Simulation summary

Q: What does DFT (PBEsol) give for Al1 Y1 Zr2 [P4/mmm, no. 123] (on the lattice of ScZr2Al)?
A: The lowest zone-centre optic mode frequency (negative when imaginary) is 161.4 cm^-1.

Q: What does HSE12 give for Cu2 In1 Mg3 [P4/mmm, no. 123]?
A: The V/N is 18.1 A^3/atom.

Task: estimate the TM result for Ge1 S3 Sn1 Te1 [P3m1, no. 156] (-1.5% biaxial strain in the (0001) plane, other dimensions held).
Answer: calculated band gap 0.00 eV

Task: estimate the r2SCAN meta-GGA result for Al1 Cu2 In1 Te4 [I-42m, no. 121].
Answer: lattice constant a 6.131 Å, length of lattice vector c 12.26 Å, volumetric mass density 5.616 g/cc and average nearest-neighbour interatomic distance 2.620 Å

Task: estimate the r2SCAN meta-GGA result for Cd8 S7 Se1 [P3m1, no. 156].
Answer: volumetric mass density 4.837 g/cc, average nearest-neighbour interatomic distance 2.553 Å, lattice constant a 4.182 Å, length of lattice vector c 27.27 Å and ⟨dNN⟩ (Cd site, 4-fold coordination) 2.560 Å

Q: What does r2SCAN meta-GGA give for K2ZrRuO6 [Amm2]?
A: The calculated band gap is 0.00 eV.

Q: What does r2SCAN meta-GGA give for Si3 Sn1 [Cmcm, no. 63] (-2% biaxial strain in the (001) plane)?
A: The lattice constant a is 7.989 Å, the b is 11.29 Å, the length of lattice vector c is 4.048 Å, the volumetric mass density is 3.692 g/cc, the average nearest-neighbour interatomic distance is 2.422 Å and the shortest bond length from Sn to its first coordination sphere is 2.491 Å.

Task: estimate the WC result for orthorhombic VIr (+1.2% uniaxial strain along [010]).
Answer: calculated band gap 0.00 eV